formula; space group; system; method; remark; result; lab value
BaSrPtCl; P21/m, #11; -; MACE-MPA-0 (machine-learned potential); without LO-TO splitting; highest phonon wavenumber at q = 0 (without LO–TO splitting) 116 1/cm; -
ordered Ca2Ta0.5Nb0.5N3; C2, #5; -; HISS; -; electron effective mass 0.52 m₀; -
D022 tantalum trialuminide; -; +2.25% shear, axes [100] and [001]; r²SCAN; -; "average nearest-neighbor distance ⟨dNN⟩ 2.710 angstrom; minimum first-shell coordination distance d_min of Ta 2.712 angstrom; d_max from Ta to its first coordination shell 2.898 angstrom"; -
InSbS3; Cmc21, #36; uniaxial strain ε = -1.2% along [010]; HSE06+D3(BJ); -; mean atomic volume 22.3 Å³/atom; -
CuAuAg4; C2/m; -; LDA (VWN); -; N(E) within ~0.4 eV of EF 0.266 states/eV per atom; -
ordered Mg0.5Hg0.5O; R-3m, #166; +2.4% axial strain along [0001] at fixed cross-section; rev-vdW-DF2; -; "strain energy 9.159 meV per atom; axial stress under uniaxial loading (tensile positive) 9.169 GPa"; -
ordered AgInSe1.5S0.5; Pm, #6; -; OFR2; -; mean atomic volume 26.8 Å³/atom; -
In2Te3 (indium(III) telluride); R-3c, #167; -; HSE06; -; calculated E_gap 0.00 eV; In2Te3 (F-43m): band gap = 1.0 eV (298 K)
VSi2C3; P3m1, #156; -; r²SCAN; without LO-TO splitting; highest phonon wavenumber at q = 0 (without LO–TO splitting) 811 1/cm; -
ordered InP0.25As0.75; I-42m, #121; -; LDA; -; mean atomic volume 26.7 Å³/atom; -
ordered Ga0.5Al0.5As0.25Sb0.75; R3m, #160; at the lattice parameters of Ga2Al2PSb3; PBEsol; without LO-TO splitting; highest phonon wavenumber at q = 0 (without LO–TO splitting) 362 1/cm; -
EuAg2Zn2; I4/mmm; -; SevenNet-l3i5 (machine-learned potential); -; "elastic stiffness constant C44 20.33 GPa; VRH Poisson's ratio 0.394; vL (polycrystal) 3.082 km/s; speed of sound (shear waves, polycrystal) 1.291 km/s; Debye temperature from elastic constants 156.7 K"; -